Computed values

rev-vdW-DF2 predicts that P_Mo in free-standing monolayer 2H-MoS$_{2}$ (remark: not checked against measurements) has a formation energy when neutral (from black P and bcc Mo) of 5.17 eV.